(0001)-oriented α-Al2O3 with a hydroxylated surface (15.3 bridging OH sites/nm²), band of the symmetric C-H stretch of CH3 bonded to C (2 modes per cell) at the reacting site after the step O-H* + Hf(MeCp)2Me(OMe) → O-Hf(MeCp)2(OMe)* + CH4, 1.4 nm² cell
functional: DFT-PBEsol
remark: such values missed their lab check in r2SCAN+rVV10; the product may have lower forms
harmonic wavenumber (intensity-weighted mean): 2929 cm-1

electron-impact ion-pair formation from gas-phase RuHF giving RuF⁺ and H⁻
functional: CCSD(T)//ωB97X-D3(BJ)
remark: not checked against measurements; a ground state's spin is unsure
thermochemical threshold energy at 0 K: 10.28 eV

In-Ga-Zn oxide (amorphous, 2:3:1 metal atomic ratio), O atom (bonded to 3 Ga; 2.50 Å from the defect) at an O vacancy (charge +2; the missing O was bonded to 1 In and 2 Ga; nearest metals Ga at 2.2 Å, In at 2.3 Å, Ga at 2.4 Å, Ga at 3.4 Å and Zn at 3.5 Å)
functional: LAK on r2SCAN geometries
remark: such values missed their lab check; a learned potential made the glass
quadrupole coupling C_Q of ¹⁷O: 5.68 MHz

amorphous Si3N4 with 4.3 NH2 and 4.3 NH per nm², reaction C2H3O2* + H* → CH4 + CO2* at a full inhibitor layer of acetic acid (bound by AcOH + NH2* → C2H3O2* + NH3; 4.3 per nm²), 1.16 nm² cell
functional: transition-state theory on HSE06-D3(BJ)//r2SCAN+rVV10
remark: r2SCAN+rVV10 missed its lab check on layers' densities and losses; its edge-sharing tetrahedra may be unusually reactive; one patch of a glass that a learned potential made; the slab has a lower form; with estimated vibrations
log10 of the rate constant of the forward reaction in s⁻¹ (250 °C): -24.1

In-Ga-Zn oxide (amorphous, 2:1:1 metal atomic ratio), O atom (bonded to 2 In and 2 Ga; 2.49 Å from the defect) at an O vacancy holding one H (charge -1; as H on metal; the missing O was bonded to 2 Ga and 1 Zn; nearest metals Ga at 1.7 Å, Ga at 1.9 Å, Zn at 2.4 Å, Ga at 2.6 Å and Ga at 3.7 Å)
functional: DFT-r2SCAN
remark: not checked against measurements; a learned potential made the glass; the structure isn't a minimum in HSE06; metals trap two of the electrons, and in HSE06 such forms are almost never as stable as charge +1; without the cell's charged background, about 0.2 eV higher per unit of positive charge; with the core hole its sign may differ
initial-state O 1s binding-energy shift (relative to its element's mean in the defect-free film): 0.70 eV
initial-state O 1s binding-energy shift (relative to the same atom without the defect): -0.19 eV

bare Mo(110), tetrakis(dimethylamido)zirconium adsorbed, 1.12 nm² cell
functional: rev-vdW-DF2//r2SCAN+rVV10
remark: this method missed its lab check on desorption; crowded by its periodic images
molecular adsorption energy (negative if bound): -3.40 eV

the gas-phase dissociative electron attachment e⁻ + TaF2(OH) → TaF2 + OH⁻
functional: CCSD(T)//ωB97X-D3(BJ)
remark: not checked against measurements; a ground state's spin is unsure
thermochemical threshold energy at 0 K: 3.82 eV

α-cristobalite SiO2(101) with a single-silanol density of 4.9 nm⁻², band of the O-H stretch of OH bonded to Hf and Zr (one mode per cell) at the reacting site after the step Hf-O-H* + ZrCl4 → Hf-O-ZrCl3* + HCl (earlier: HfCl4 binds at O-H and loses Cl as HCl, then H2O replaces the grafted group's Cl with OH, releasing HCl (three times)), 1.6 nm² cell
functional: DFT-PBEsol
remark: not checked against measurements; the product may have lower forms
infrared intensity (per cell, field normal to the surface): 0.6 km/mol

Sc on the Hf sublattice at the 180° domain boundary on (100) in polar orthorhombic HfO2 (Pca2_1, No. 29), with the tetragonal pattern kept and the polar layers in register, charge -1, defect at (0, 0, 0) of the non-polar parent's cell, one defect per 51 Å² of wall
functional: r2SCAN+rVV10
remark: not checked against measurements; the fixed cell favours places midway through a step; uncorrected for its images' field, which can attract the wall
binding energy to the wall (positive if they attract): 0.016 eV

MoF6 adsorbed on fluorinated β-Ga2O3(010), with 2.9 terminal F and 8.7 bridging F per nm², coverage 0.73 per nm², intact
functional: ωB97M-V//r2SCAN+rVV10
remark: not checked against measurements; the surface is metastable, as it has a lower form
adsorption energy (negative if bound): -1.02 eV

gas-phase reaction Si(CH2tBu)(NMe2)3 → Si(NMe2)3 + CH2tBu
functional: a collision-limit estimate on ωB97M(2)//PBE0-D3(BJ)
remark: not checked against measurements
log10 of an upper bound on the high-pressure rate constant in s⁻¹ (200 °C): -19.3
log10 of an upper bound on the high-pressure rate constant in s⁻¹ (300 °C): -12.1
log10 of an upper bound on the high-pressure rate constant in s⁻¹ (400 °C): -7.0

N on O's site in amorphous In-Ga-Zn oxide (In:Ga:Zn = 5:1:6), at an O site originally bonded to Zn at 2.02 Å, Zn at 2.03 Å, In at 2.17 Å, In at 2.19 Å
functional: DFT-r2SCAN
remark: a learned potential made the glass; not checked against measurements, and a related check on crystals missed; one site in one model; in a larger cell the conduction band may take its electrons
transition level above valence band (+1/-1): 0.84 eV